AlN [P6_3mc, no. 186], Mg_i at a perfect screw dislocation on the basal plane, Burgers vector 1/3⟨11-20⟩, line along ⟨11-20⟩, core structure: shuffle set, in the middle of a six-membered ring, one defect per 12.4 Å of line | r²SCAN | nearest-neighbor distance of Mg in bulk, q = +2: 2.00 Å | Löwdin charge of Mg in the bulk, charge state +2: 1.74 e